Computed values

Ga1 K1 Te2 (I-42d, no. 122), (211) surface by DFT (r2SCAN) => γ_surf 0.27 J/m2
ScHf4TaGe4 (P4/m), (100) surface by DFT (PBEsol) => γ_surf 1.73 J/m2
S6 Sb3 Y1 (P21/m, no. 11), (101) surface by r2SCAN+rVV10 (remark: perhaps lowered by a distortion) => γ_surf 0.30 J/m2
L10 AgSbTe2, (111) surface by RPBE => γ_surf 0.01 J/m2
Mg2 Mn3 O8 (P63mc, no. 186), (10-13) surface by DFT (r2SCAN) (remark: may be polar) => γ_surf 1.48 J/m2
K2 O8 Pt3 (C2/m, no. 12), (100) surface by DFT (r2SCAN) => γ_surf 0.34 J/m2
Fe5 Pt1 (Cmmm, no. 65), (041) surface by DFT (r2SCAN) => γ_surf 2.45 J/m2
RbZn4(BO3)3 (P2/c), (102) surface by DFT (r2SCAN) => γ_surf 0.84 J/m2